[the study of doping limits (r2SCAN, against HSE06's band edges)] monoclinic Si6P2S9 in C2, no. 5: p-type doping limit above the VBM = 0.74 eV, n-type Fermi-level limit below EC = 0.35 eV
[the study of doping limits (r2SCAN, against HSE06's band edges)] stannite Ag2ZnGeSe4: p-type doping limit above the VBM = -0.10 eV, n-type Fermi-level limit below EC = 0.07 eV
[the study of doping limits (r2SCAN, against HSE06's band edges)] CuAlGe2N4 in Pc: p-type doping limit above the VBM = 0.75 eV, n-type Fermi-level limit below EC = 0.85 eV, minimum of the electron and hole doping limits = 0.75 eV
[the study of doping limits (r2SCAN, against HSE06's band edges)] monoclinic Ba2NbN3 in C2/c, no. 15: p-type doping limit above the VBM = 0.79 eV, n-type Fermi-level limit below EC = -0.46 eV, higher of the two doping limits, each measured into the gap from its band edge = 0.79 eV